Simulation summary

With r2SCAN+rVV10, we obtain for a single adatom of Co on Cu(111) with one quarter of its top-layer sites taken by Ti (remark: functionals disagree on its spin; the added element's arrangement is assumed) a distance to the nearest Ti atom (at the easiest hop's saddle) of 2.14 Å, a height above the clean surface's outermost atom (at the easiest hop's saddle) of 1.54 Å, a Bader charge (at the easiest hop's saddle) of -0.11 e and a magnitude of its Hirshfeld spin moment (at the easiest hop's saddle) of 1.68 μB.